Simulation summary

Within r²SCAN+rVV10, AsO2 (space group Pnma) is found to have a first-order pressure coefficient of the electronic gap of 7.4 meV/GPa, a calculated change in band gap per unit volumetric strain of -0.27 eV and an incompressibility K of 36.3 GPa.